Calculated properties

Within transition-state theory on HSE06-D3(BJ)//r²SCAN+rVV10, the etch step (*Si)2(*SiH)Si(NH2) + HF(g) + H2O(g) → (*Si)2SiF(NH2) + *SiH2 + H2O(g) (HF breaking the Si-Si dimer bond, with H2O as the proton's relay) on Si(100)-2×1 with each dimer capped by one NH2 and one H and all NH2 aligned along one side of the row (lateral cell size: 1.18 nm²) (remark: r2SCAN+rVV10 missed its lab check on barriers) is found to have a log10 of the rate constant in s⁻¹ for reaction from the adsorbed state at 25 °C of -21.4, a log10 of the rate constant in s⁻¹ for reaction from the adsorbed state at 250 °C of -6.9 and a log10 of the rate constant in s⁻¹ for reaction from the adsorbed state at 600 °C of 0.8. The etch step (*O)3Si(OH) + HF(g) + HF(g) → (*O)2SiF(OH) + *OH + HF(g) (HF breaking the Si-O back bond, with a second HF as the proton's relay) on hydroxylated (101) surface of α-cristobalite SiO2 with 4.9 single silanol groups nm⁻² (in-plane supercell area: 1.63 nm2) was studied in transition-state theory on rev-vdW-DF2//r²SCAN+rVV10 (remark: r2SCAN+rVV10 missed its lab check on barriers), where its log10 of the rate constant (s⁻¹) from the adsorbed state at 25 °C equals -10.0, its log10 of the rate constant (s⁻¹) from the adsorbed state at 250 °C equals -0.5 and its log10 of the rate constant (s⁻¹) from the adsorbed state at 600 °C equals 4.5.